DFT results

At the HSE level, tetragonal AgPN₂ (space group I-42d) shows a magnetic moment per atom of 0.0 μB/atom.